## Ge(100)-(2×1), with one H on each dimer atom, tricarbonyl(trimethylenemethane)ruthenium adsorbed, 1.28 nm² cell, gas at 10 Pa
transition-state theory on HSE06-D3(BJ)//r²SCAN+rVV10 results
remark: not checked against measurements
log10 of the equilibrium fractional coverage by the intact molecule, ignoring reactions (250 °C): -8.6

## amorphous Si3N4 with 4.3 NH2 and 4.3 NH per nm², H2O adsorbed on a full inhibitor layer of 2,2,6,6-tetramethyl-3,5-heptanedione (enol) (bound by Hthd + NH2* → C11H19O2* + NH3; 1.7 per nm²), 1.16 nm² cell, gas at 10 Pa
transition-state theory on ωB97M-V//r²SCAN+rVV10 results
remark: r2SCAN+rVV10 missed its lab check on layers' densities and losses; one patch of a glass that a learned potential made; the slab has a lower form
log10 of the equilibrium fractional coverage by the intact molecule, ignoring reactions (250 °C): -9.5

## bare Cu(111), (cyclopentadienyl)trimethoxohafnium adsorbed on a full inhibitor layer of butanethiol (bound by BuSH → C4H9S* + ½ H2; 6.1 per nm²), 1.48 nm² cell, gas at 10 Pa
transition-state theory on r²SCAN+rVV10 results
remark: not checked against measurements; with estimated vibrations
log10 of the equilibrium fractional coverage by the intact molecule, ignoring reactions (250 °C): -11.3

## a-HfO2 slab with 6.7 surface OH per nm², H2O adsorbed on a full inhibitor layer of butanoic acid (bound by nPrCOOH + OH* → C4H7O2* + H2O; 5.0 per nm²), cell footprint 1.19 nm², gas pressure set to 10 Pa
transition-state theory on rev-vdW-DF2//r²SCAN+rVV10 results
remark: r2SCAN+rVV10 missed its lab check on layers' densities and losses; one patch of a glass that a learned potential made
log10 of the equilibrium fractional coverage by the intact molecule, ignoring reactions (250 °C): -6.0

## AlN(0001) with θ(NH2) = 0.75 and θ(NH3) = 0.25 on top-layer Al, holding the chemisorbed fragment from N-H* + MoO2Br2 → N-MoO2Br* + HBr, H2 adsorbed, cell footprint 1.00 nm², gas pressure set to 10 Pa
transition-state theory on HSE06-D3(BJ)//r²SCAN+rVV10 results
remark: not checked against measurements; the polar slab has an unscreened field; the precursor's own reaction is doubtful
log10 of the equilibrium fractional coverage by the intact molecule, ignoring reactions (250 °C): -7.4

## a-SiO2 slab with 4.1 surface OH per nm², H2O adsorbed on a full inhibitor layer of butanoic acid (bound by nPrCOOH + OH* → C4H7O2* + H2O; 3.4 per nm²), cell footprint 1.45 nm², gas pressure set to 10 Pa
transition-state theory on r²SCAN+rVV10 results
remark: this method missed its lab check on layers' densities and losses; one patch of a glass that a learned potential made; the slab has a lower form
log10 of the equilibrium fractional coverage by the intact molecule, ignoring reactions (250 °C): -6.9

## hydroxylated hexagonal La2O3(0001), with 10.0 OH per nm², tricarbonyl(trimethylenemethane)ruthenium adsorbed on a full inhibitor layer of butanethiol (bound by BuSH + OH* → C4H9S* + H2O; 5.8 per nm²), less one molecule per cell,, 1.20 nm² cell, gas at 10 Pa
transition-state theory on optB88-vdW//r²SCAN+rVV10 results
remark: not checked against measurements; the slab has a lower form; the surface has many forms, and lower ones may exist; with estimated vibrations
log10 of the equilibrium fractional coverage by the intact molecule, ignoring reactions (250 °C): -6.2

## clean distorted cubic-phase TaN(100), (dimethylamino)trimethylsilane adsorbed, cell footprint 1.54 nm², gas pressure set to 10 Pa
transition-state theory on rev-vdW-DF2//r²SCAN+rVV10 results
remark: not checked against measurements; a structure isn't fully relaxed; its electronic state is in doubt; the ideal slab's distortion is peculiar to this cell
log10 of the equilibrium fractional coverage by the intact molecule, ignoring reactions (250 °C): -5.9

## pristine Mo(110), MoO2Cl2 adsorbed on a full inhibitor layer of octylphosphonic acid (bound by OctPO3H2 → PC8H18O3* + ½ H2; 5.9 per nm²), cell footprint 1.54 nm², gas pressure set to 10 Pa
transition-state theory on r²SCAN+rVV10 results
remark: not checked against measurements; with estimated vibrations
log10 of the equilibrium fractional coverage by the intact molecule, ignoring reactions (400 °C): -8.9

## a-WO3 surface (4.1 OH nm⁻²) representing the native oxide of tungsten, tetrakis(dimethylamido)hafnium adsorbed on a full inhibitor layer of 3-hexyne (bound by hexyne + H* → C6H11*; 2.7 per nm²), less one molecule per cell,, cell footprint 1.46 nm², gas pressure set to 10 Pa
transition-state theory on HSE06-D3(BJ)//r²SCAN+rVV10 results
remark: not checked against measurements; one patch of a glass that a learned potential made; with estimated vibrations
log10 of the equilibrium fractional coverage by the intact molecule, ignoring reactions (250 °C): -5.9

## uncovered WC(0001) terminated by W, tetrakis(ethylmethylamido)hafnium adsorbed, cell footprint 0.88 nm², gas pressure set to 10 Pa
transition-state theory on r²SCAN+rVV10 results
remark: not checked against measurements; a lower, reacted state exists; crowded by its periodic images
log10 of the equilibrium fractional coverage by the intact molecule, ignoring reactions (250 °C): 0.0

## pristine Pt(111), MoO2Cl2 adsorbed on a full inhibitor layer of butanal (bound by butanal → C4H7O* + ½ H2; 5.4 per nm²), cell footprint 1.67 nm², gas pressure set to 10 Pa
transition-state theory on optB88-vdW//r²SCAN+rVV10 results
remark: not checked against measurements; the reference layer relaxed to a lower form; with estimated vibrations
log10 of the equilibrium fractional coverage by the intact molecule, ignoring reactions (400 °C): -9.7

## a-MoO3 with 4.1 OH/nm² (Mo native oxide model), tricarbonyl(trimethylenemethane)ruthenium adsorbed on a full inhibitor layer of pyridine (bound by pyridine → C5H4N* + H*; 2.0 per nm²), cell footprint 1.46 nm², gas pressure set to 10 Pa
transition-state theory on optB88-vdW//r²SCAN+rVV10 results
remark: not checked against measurements; a structure isn't fully relaxed; one patch of a glass that a learned potential made; with estimated vibrations
log10 of the equilibrium fractional coverage by the intact molecule, ignoring reactions (250 °C): -4.4

## pristine Ru(0001), Si(NCO)4 adsorbed, cell footprint 1.01 nm², gas pressure set to 10 Pa
transition-state theory on rev-vdW-DF2//r²SCAN+rVV10 results
remark: this method missed its lab check on desorption
log10 of the equilibrium fractional coverage by the intact molecule, ignoring reactions (250 °C): 0.0

## a-Al2O3 slab with 7.2 surface OH per nm², WF6 adsorbed on a full inhibitor layer of (dimethylamino)trimethylsilane (bound by SiMe3(NMe2) + H* → SiC3H9* + C2H7N; 2.7 per nm²), cell footprint 1.11 nm², gas pressure set to 10 Pa
transition-state theory on rev-vdW-DF2//r²SCAN+rVV10 results
remark: not checked against measurements; one patch of a glass that a learned potential made; the slab has a lower form; with estimated vibrations
log10 of the equilibrium fractional coverage by the intact molecule, ignoring reactions (400 °C): -10.9

## clean TiN (100) facet, H2 adsorbed on a full inhibitor layer of octylphosphonic acid (bound by OctPO3H2 → PC8H18O3* + ½ H2; 5.0 per nm²), cell footprint 1.78 nm², gas pressure set to 10 Pa
transition-state theory on optB88-vdW//r²SCAN+rVV10 results
remark: r2SCAN+rVV10 missed its lab check on layers' densities and losses
log10 of the equilibrium fractional coverage by the intact molecule, ignoring reactions (250 °C): -10.0

## GaN(0001) with 75% of the surface Ga atoms bearing OH and 25% bearing H2O, Mo(CO)6 adsorbed, cell footprint 1.05 nm², gas pressure set to 10 Pa
transition-state theory on r²SCAN+rVV10 results
remark: not checked against measurements; the polar slab has an unscreened field; the slab has a lower form
log10 of the equilibrium fractional coverage by the intact molecule, ignoring reactions (250 °C): -9.3

## bare W(110), WOCl4 adsorbed on a full inhibitor layer of (dimethylamino)trimethylsilane (bound by SiMe3(NMe2) → SiC5H14N* + ½ H2; 2.0 per nm²), less one molecule per cell,, 1.48 nm² cell, gas at 10 Pa
transition-state theory on rev-vdW-DF2//r²SCAN+rVV10 results
remark: not checked against measurements; with estimated vibrations
log10 of the equilibrium fractional coverage by the intact molecule, ignoring reactions (400 °C): 0.0

## hydroxylated monoclinic ZrO2(-111), with 4.5 bridging OH per nm², carrying the product of O-H* + Ru(EtCp)(NC4H4) → O-Ru(EtCp)* + pyrrole, H2 adsorbed, cell footprint 1.33 nm², gas pressure set to 10 Pa
transition-state theory on ωB97M-V//r²SCAN+rVV10 results
remark: not checked against measurements; the precursor's own reaction is doubtful
log10 of the equilibrium fractional coverage by the intact molecule, ignoring reactions (250 °C): -7.8

## H-passivated Si(110) with a single H bonded to every outermost Si atom, tetrakis(ethylmethylamido)hafnium adsorbed, cell footprint 1.25 nm², gas pressure set to 10 Pa
transition-state theory on HSE06-D3(BJ)//r²SCAN+rVV10 results
remark: not checked against measurements; crowded by its periodic images
log10 of the equilibrium fractional coverage by the intact molecule, ignoring reactions (250 °C): -7.2

## bare CoSi2(111) with the surface stacking sequence Si/Co/Si, tetrakis(dimethylamido)hafnium adsorbed on a full inhibitor layer of butanethiol (bound by BuSH → C4H9S* + H*; 3.6 per nm²), cell footprint 1.10 nm², gas pressure set to 10 Pa
transition-state theory on r²SCAN+rVV10 results
remark: not checked against measurements; with estimated vibrations
log10 of the equilibrium fractional coverage by the intact molecule, ignoring reactions (250 °C): -7.9

## a-TiO2 slab with 4.1 surface OH per nm², Mo(C6H6)2 adsorbed, cell footprint 1.46 nm², gas pressure set to 10 Pa
transition-state theory on HSE06-D3(BJ)//r²SCAN+rVV10 results
remark: not checked against measurements; a structure isn't fully relaxed; an electron probably moves on adsorption; one patch of a glass that a learned potential made; the adsorbed molecule is an ion
log10 of the equilibrium fractional coverage by the intact molecule, ignoring reactions (250 °C): -1.5

## hydroxylated rutile SnO2 (110) slab with 4.7 terminal OH/nm² and 4.7 bridging OH/nm², RuO4 adsorbed, cell footprint 1.29 nm², gas pressure set to 10 Pa
transition-state theory on ωB97M-V//r²SCAN+rVV10 results
remark: not checked against measurements; sensitive to the slab's thickness
log10 of the equilibrium fractional coverage by the intact molecule, ignoring reactions (250 °C): -7.9